[r2SCAN] Nb₃O₅ (space group #9), (102) surface, top layer Nb₃O₅, then Nb₃O₅, from the bulk band edges: electron affinity = 4.07 eV